[DFT-PBEsol] monoclinic Rb5H3Cl2(100) surface in C2/m, 12.5 Å thick layer: valence band maximum below the vacuum level = 3.5 eV
[PET-MAD-S 1.6 (machine-learned potential)] TiPt5 in Cmmm, (100) surface, 7.7 Å film: surface energy σ = 2.4 J/m^2
[r²SCAN+SOC] C14 Laves phase Tc2Sc in P6_3/mmc: density of electronic states g(E) within roughly 0.4 eV on either side of the Fermi level = 0.844 states/eV per atom
[DFT-PBEsol] tetragonal CuO in P4_2/mmc, Cr_Cu, 1 out of 16: density of electronic states g(E) within roughly 0.4 eV on either side of the Fermi level = 0.578 states/eV per atom, spin polarization near E_F = 2.85 %, M_tot per cell = 2.385 Bohr magnetons, largest local magnetic moment (spin contribution) = 2.528 Bohr magnetons
[SevenNet-0 (machine-learned potential)] cubic AlWTi2 in Fm-3m, Nb_Ti, 1 out of 16: substitutional energy = 0.2 eV
[DFT-HSE06] trigonal IrLiRb2H6 in P-3m1: cell parameter a = 6.001 Å, unit cell dimension c = 4.947 Å, mass per unit volume = 4.049 g/cm³, avg. NN distance r_NN = 1.974 Å, minimum nearest-neighbour distance = 1.681 Å
[DFT-HSE06] Au2Nb3, thin (110)-oriented layer, ≈10 Å thick, Nb → Ti substitution at the outermost Nb sites (remark: doubtful): E_vac − E_F = 4.3 eV
[DFT-PBEsol] monoclinic Tl2CaBr4(100) surface in C2/m, 12.2 Å thick layer: surface energy σ = 0.1 J/m^2
[DFT-r2SCAN] D022 Al3Ta, Pt_Al (site 2 of 2), 1 out of 27 (remark: doubtful): substitutional energy = -0.9 eV
[DFT-HSE06] orthorhombic AlIn2As3 in C222_1: calculated minimum direct band gap = 1.206 eV
[HSEsol] monoclinic BiAuCaSe3(010) surface in P2_1/m, 8.1 Å thick layer: calculated minimum direct band gap = 1.784 eV
[Stillinger-Weber (force field)] monoclinic Zn6Hg3CdS10 in Pm: compression modulus = 86 GPa